First-principles data

crystal	system	method	remark	result
unmodified AlN (10-10) surface	ordered monolayer of the thiol C18H38S (R-SH → RS* + H*, R = octadecyl, H* on a surface anion)	rev-vdW-DF2	not checked against measurements; a small difference, which magnifies errors	incremental reaction energy per added molecule (2.59 → 3.24 nm⁻², negative if exothermic) -4.3 eV; incremental reaction energy per added molecule (3.24 → 4.32 nm⁻², negative if exothermic) -4.3 eV
a free-standing (112) film of 8 cation layers cut from tetragonal (P42/nmc) ZrO2	indexed on a 3.6 × 3.6 × 5.2 Å cell, with 1 NH3 taken up on each face per 37 Å² cell	r2SCAN+rVV10	not checked against measurements; it may have no barrier to the lower form; sensitive to the arrangement of H; only metastable	mean bond length in cation plane 1 from the higher-E_vac surface 2.104 angstrom; mean bond length in cation plane 2 from the higher-E_vac surface 2.119 angstrom; mean bond length in cation plane 3 from the higher-E_vac surface 2.180 angstrom; mean bond length in cation plane 4 from the higher-E_vac surface 2.145 angstrom; mean bond length in cation plane 5 from the higher-E_vac surface 2.150 angstrom; mean bond length in cation plane 6 from the higher-E_vac surface 2.169 angstrom